Crystal & Case & Functional & Y-O Wiberg bond order (bond to the leaving group) & Intrinsic atomic orbital charge on the central Y [e] & Intrinsic atomic orbital charge on the leaving O [e] \\
\hline
the intermediate in the aqueous cleavage of the Y-O bond of YCl2(H2O)-OY(OH)2(H2O) (a cluster model of Y2O3) by HCl & 3 further explicit waters, etchant at 1 mol/L, its parts already together, a path on which the metal first binds the new group; at this point: with the bond whole and a new group other than water on the metal & ωB97M-V/SMD//B3LYP-D4 & 0.42 & 1.09 & -0.82 \\